First-principles data

A neutral Na vacancy (site 2 of 2) in Na2PbMnBr6 [R3] (30-atom cell) was studied in r2SCAN+rVV10, where its calculated widest gap near the Fermi level equals 2.525 eV and its calculated gap between filled and empty levels equals 0.000 eV. Within HSE06, a (110) slab of NiCuAl2 [P4/mmm] (6.1 Å thick film) is found to have a calculated band gap of 0.00 eV. Experimentally, undoped Gd2O3 (bixbyite, Ia-3) has a band gap of 5.3 eV. A substitutional arsenic impurity at the oxygen site (4-fold site) in A-type Gd2O3 (1/18 substitution) was studied in HSE06, where its calculated widest gap near the Fermi level equals 2.123 eV, its calculated gap between filled and empty levels equals 1.169 eV, its net spin moment of the cell equals 85 μB and its largest spin moment on one atom equals 6.965 μB. BaSnRhGe2 [Fmm2] was studied in r²SCAN, where its bulk modulus equals 80 GPa. Within PBEsol, a substitutional bismuth impurity at the selenium site (site 2 of 2) in RbKLi2Se2 [P4mm] (1/8 substitution) is found to have a net spin moment of the cell of 1 μB and a largest spin moment on one atom of 0.348 μB. A (10-10) slab of Pb4S2SeTe [R-3m] (5.0 Å thick film) was studied in AM05, where its electron affinity equals 3.87 eV. Ta2AuAl [P4mm] was studied in r²SCAN, where its formation energy equals -0.18 eV/atom. Within LDA, a (001) slab of YIr4Ga6 [I-42m] (13.8 Å thick film) is found to have a calculated band gap of 0.00 eV. A substitutional nitrogen impurity at the phosphorus site (site 2 of 2) in Hg2Ge2P3As [C2] (1/12 substitution) was studied in HSE06 (remark: doubtful: it includes the strain energy of another functional's geometry), where its substitution energy equals 1.56 eV. Within PBEsol, a substitutional antimony impurity at the tellurium site (next to 4 Cd) in Mg3Cd3Se4Te2 [P3m1] (1/8 substitution) (remark: doubtful: the moment doesn't fit the electron count, so bands are partly filled on this k-mesh) is found to have a net spin moment of the cell of 0.556 μB and a largest spin moment on one atom of 0.147 μB. Within vdW-DF3-opt1, a (100) slab of SrTe3 [P-421m] (15.5 Å thick film) (remark: doubtful: it includes the strain energy of another functional's geometry) is found to have a surface energy of 0.29 J/m2. Within r²SCAN, the (110) surface of FeZn [P4/mmm] (5.4 Å film) is found to have a density of states within about 0.2 eV of the Fermi level of 0.772 states/eV per atom, a spin polarisation near the Fermi level of -52.66 % and a largest spin moment on one atom of 2.907 μB. Within PBEsol, La2IrPd [P4/mmm] is found to have an elastic Debye temperature of 162.5 K. A neutral sulfur interstitial in Ta2ReS5Se [Cm] (simulation box of 36 atoms) was studied in HSE06+D3(BJ), where its density of states within about 0.4 eV of the Fermi level equals 0.227 states/eV per atom. Within HSE06, a (11-20) slab of La2CoAlO6 [R-3] (10.7 Å thick film) is found to have a mean distance to the nearest neighbour of 1.968 Å, a distance between the film's outermost nuclei of 10.04 Å and a shortest distance between two atoms of 1.802 Å. A (100) slab of α-ThCl4 (9.7 Å thick film) was studied in r²SCAN, where its calculated band gap equals 4.34 eV.